Compound; Space group; Method; Result
monoclinic LaMoBO6; P2_1/c, #14; r2SCAN meta-GGA; formation energy from the elements -2.83 eV/atom
Mg4Ag5In; P4/mmm; r2SCAN meta-GGA; "H adsorption energy (r2SCAN) -0.009 eV; DFT-r2SCAN CO adsorption energy -0.39 eV; r²SCAN adsorption energy difference ΔE_H − ΔE_CO 0.38 eV"
cubic ZrRh7; Fm-3m, #225; r2SCAN meta-GGA; "modulus of elasticity in shear 136 GPa; elastic modulus (E) 347 GPa"
tetragonal Ga2TeS2; I4_1md, #109; HSE06 hybrid DFT; "calculated minimum direct band gap 3.14 eV; calculated E_gap with SO coupling 2.87 eV"